{"formula": "Ag substituting for Al at the Σ3 (112)[1-10] symmetric tilt grain boundary in CsCl-type NiAl", "case": "substituting for Al 3.6 Å from the boundary plane, one solute atom per 0.80 nm²", "xc": "DFT (r2SCAN)", "remark": "not checked against measurements", "E_seg relative to a substitutional site in bulk NiAl (negative if bound) [eV]": 0.00}